## monoclinic hafnium(IV) oxide, Nb-Zr pair (Nb<sub>Hf</sub>–Zr<sub>Hf</sub>), charge 0, spin 1/2, about C1 symmetry, nucleus: O with 1 Nb at 2.04 Å, 1 Zr at 2.04 Å and 1 Hf at 2.14 Å, 2.04 Å from the atom with the most spin
DD-PBE0 on HSE06 geometries results
Fermi contact hyperfine coupling a<sub>iso</sub> of ¹⁷O: 3.00 MHz
¹⁷O dipolar hyperfine coupling T (A∥ = a<sub>iso</sub> + 2T): -3.78 MHz
atomic spin population (Voronoi partitioning): 0.033 electrons

## monoclinic zirconium(IV) oxide (No. 14), Hg substitutional on Zr (Hg<sub>Zr</sub>), charge -1, spin 1/2, about C1 symmetry, nucleus: O with 3 Zr at 2.05 to 2.16 Å, 2.68 Å from the atom with the most spin
r²SCAN on HSE06 geometries results
remark: this charge is never the stable one; in a test radical the isotropic part was over 25% off the all-electron value
Fermi contact hyperfine coupling a<sub>iso</sub> of ¹⁷O: -4.96 MHz
¹⁷O dipolar hyperfine coupling T (A∥ = a<sub>iso</sub> + 2T): -4.72 MHz

## ordered Hf<sub>0.5</sub>Zr<sub>0.5</sub>O<sub>2</sub> (No. 7), Mg-Sr pair (Mg<sub>Hf</sub>–Sr<sub>Hf</sub>), polar orthorhombic phase, Hf and Zr in alternate (001) planes, charge -1, spin 1/2, about C1 symmetry, nucleus: O with 1 Hf at 2.09 Å, 2 Zr at 2.10 to 2.20 Å and 1 Mg at 2.31 Å, 2.85 Å from the atom with the most spin
DFT-HSE06 results
remark: this charge is never the stable one
Fermi contact hyperfine coupling a<sub>iso</sub> of ¹⁷O: -5.60 MHz
¹⁷O dipolar hyperfine coupling T (A∥ = a<sub>iso</sub> + 2T): -2.63 MHz
electric quadrupole interaction constant eQV_zz/h of O-17: -1.04 MHz
electric field gradient asymmetry parameter: 0.06
atomic spin population (Voronoi partitioning): 0.014 electrons
s-orbital spin population in the atom's PAW sphere: 0.001 electrons

## alpha-aluminum(III) oxide, Si-Si pair (Si<sub>Al</sub>–Si<sub>Al</sub>), charge -1, spin 1/2, about C3 symmetry, nucleus: O with 4 Al at 1.85 to 1.98 Å, 4.11 Å from the atom with the most spin, mean of 3 alike
DD-PBE0 on HSE06 geometries results
remark: this charge is never the stable one
Fermi contact hyperfine coupling a<sub>iso</sub> of ¹⁷O: -3.18 MHz
¹⁷O dipolar hyperfine coupling T (A∥ = a<sub>iso</sub> + 2T): -0.41 MHz
electric quadrupole interaction constant eQV_zz/h of O-17: 2.25 MHz
atomic spin population (Voronoi partitioning): 0.002 electrons